Simulation summary

At the RPBE level, GaHf$_{3}$N$_{2}$(0001) (space group P6$_{3}$/mmc, no. 194) (remark: on the Hf side of (0001), nearest to Hf) shows a barrier to splitting gaseous N2 in RPBE of 0.02 eV.